Formula  Space group  Case  Functional  E$_{vac}$ − E$_F$ [eV]
PtNiY$_2$  Fm$\bar{3}$m  (1 1 1) facet, non-spin-polarized  DFT-r2SCAN  3.00
C15 Ir$_2$Th  -  (1 0 0) facet  DFT-PBE  3.42
Ca2PrMg4Ge4  Immm  (110) surface  DFT-r2SCAN  2.24
rutile tantalum(IV) oxide  -  (1 0 1) facet  DFT-r2SCAN  3.39
PtSr$_2$Li  Fm$\bar{3}$m  (2 1 0) facet  DFT-r2SCAN  2.68
Cs2Pd3Hg4Pb  R-3m  (0001) surface  DFT-r2SCAN  1.05
dihafnium nitride  P$\bar{3}$m1  (01$\bar{1}$2) facet  DFT-r2SCAN  3.05
Cu$_{13}$Y$_2$Ba$_2$  R$\bar{3}$m  (0001) facet  DFT-r2SCAN  2.30